First-principles data

Crystal & Space group & System & Method & Remark & True shear stress (at 28% shear strain) [GPa] & True shear stress (at 31.5% shear strain) [GPa] & True shear stress (at 35% shear strain) [GPa] & True shear stress (at 38.5% shear strain) [GPa] & True shear stress (at 42% shear strain) [GPa] & True shear stress (at 45.5% shear strain) [GPa] \\
\hline
CeO$_{2}$ & Fm$\bar{3}$m, cubic & fluorite-type structure, in shear on (001) along [100], other stresses relaxed & DFT (r2SCAN) & past the first instability in r2SCAN & 14.2 & 15.4 & 16.2 & 16.7 & 16.9 & 16.8 \\